Calculated properties

* Ta3W2Nb (P4/mmm): rev-vdW-DF2 density of electronic states g(E) within roughly 0.2 eV on either side of the Fermi level 0.949 states/eV per atom
* Ca3Mg2Al (P4/mmm): DFT (r2SCAN) atomic volume 29.2 Å³ per atom
* Cu₃NiY₄ (P4/mmm, #123): DFT (PBEsol) resistivity ρ at 300 K 21.7 μΩ-cm
* C₄HfNb₂Ta (P2/m, #10): PET-OMat-S (machine-learned potential) (remark: without LO-TO splitting) top zone-centre optical mode 682 cm⁻¹
* Ga2PSb (C2/m): hybrid DFT (HSE06) density of electronic states g(E) within roughly 0.2 eV on either side of the Fermi level 0.349 states/eV per atom, average vF 10.72 10⁵ m/s
* CdMg₄O₆Zn (C2/m, #12): DFT (PBEsol) atomic volume 10.0 Å³ per atom
* AuCuPd₂ (P4/mmm, #123): DFT (PBEsol) atomic volume 14.4 Å³ per atom
* AlN₃Sc₂ (P3̄m1, #164), +0.8% biaxial strain in the (0001) plane: DFT (PBEsol) softest optical mode frequency at q = 0 (negative if unstable) 184.2 cm⁻¹, directionally averaged lattice thermal conductivity κL at room temperature 21.06 W/m·K, 300 K lattice thermal conductivity (LTC) transverse to the c axis 21.30 W/m·K, lattice thermal conductivity parallel to c (300 K) 20.59 W/m·K, average lattice thermal conductivity of the isotopically pure crystal at room temperature 21.07 W/m·K
* palmierite-type Ba₃Nb₂O₈, -2.4% biaxial strain in the (0001) plane, other dimensions held: SevenNet-l3i5 (machine-learned potential) strain energy 8.587 meV atom⁻¹, average in-plane stress (tensile positive) -3.305 GPa
* NbTa₄ (R3̄m, #166): DFT (PBEsol) compression modulus 203 GPa
* Ga₃Pd₂Sc₃Si (P6̄2m, #189): TM atomic volume 17.0 Å³ per atom
* HfZr2S2Se4 (P3m1), -1.5% biaxial strain in the (0001) plane: PET-OMAD-S+D3(BJ) (machine-learned potential) strain energy 4.102 meV atom⁻¹, average in-plane stress (tensile positive) -2.027 GPa